Calculated properties

CuCd2InS4 in I-42m, (100) surface, 8.5 Å film by PBEsol+D3 (remark: doubtful: it includes the strain energy of another functional's geometry) -> surface energy σ 1.22 J/m^2
Sc$_{2}$SeS (11$\bar{2}$0) surface in R3m, No. 160, 9.1 Å thick layer by r²SCAN+rVV10 -> surface energy σ 1.37 J/m^2
SrAg$_{2}$S$_{2}$ (0001) surface in P$\bar{3}$m1, No. 164, 20.7 Å thick layer by LAK (remark: doubtful: it includes the strain energy of another functional's geometry) -> surface energy σ 0.39 J/m^2
La$_{8}$PtAu$_{2}$ (110) surface in C2/m, No. 12, 5.0 Å thick layer by HSE06 (remark: doubtful: it includes the strain energy of another functional's geometry) -> surface energy σ 0.69 J/m^2
KInSbH in R3m, (11-20) surface, 9.1 Å film by PBEsol -> surface energy σ 0.40 J/m^2
Ag$_{2}$PdO$_{2}$ (110) surface in C2/m, No. 12, 8.5 Å thick layer by r²SCAN -> surface energy σ 1.43 J/m^2
Ba$_{2}$Au$_{2}$Sn (010) surface in Immm, No. 71, 12.8 Å thick layer by PBEsol -> surface energy σ 0.57 J/m^2
Ni$_{3}$AgSn$_{2}$Sb (010) surface in Cm, No. 8, 6.2 Å thick layer by HSE06 (remark: doubtful: it includes the strain energy of another functional's geometry) -> surface energy σ 0.96 J/m^2
barium pyrovanadate (110) surface in C2/m, No. 12, 18.5 Å thick layer by HSE06 (remark: doubtful: the cells may differ in a second way, such as a distortion that only some of them made, so their differences needn't come from the stated change) -> surface energy σ 0.41 J/m^2
Sc$_{4}$HfAl$_{2}$ (0001) surface in R$\bar{3}$m, No. 166, 14.5 Å thick layer by PET-OMat-S (machine-learned potential) -> surface energy σ 1.09 J/m^2
K$_{2}$LiInAs$_{2}$ (110) surface in Cmce, No. 64, 9.9 Å thick layer by r²SCAN -> surface energy σ 0.50 J/m^2
strontium metatantalate (11$\bar{2}$0) surface in P$\bar{3}$1m, No. 162, 5.3 Å thick layer by MACE-MPA-0 (machine-learned potential) -> surface energy σ 0.73 J/m^2
FrPbBi (010) surface in Imm2, No. 44, 7.2 Å thick layer by HSE06 -> surface energy σ 0.12 J/m^2
YScAs (101) surface in P4/nmm, No. 129, 10.8 Å thick layer by PET-OMAD-S (machine-learned potential) -> surface energy σ 1.34 J/m^2
AuBi$_{2}$Te (11$\bar{2}$0) surface in R$\bar{3}$m, No. 166, 4.2 Å thick layer by PBEsol -> surface energy σ 0.36 J/m^2
Rb5Cl4I in I4/mmm, (110) surface, 10.1 Å film by SG4 (remark: doubtful: it includes the strain energy of another functional's geometry) -> surface energy σ 0.06 J/m^2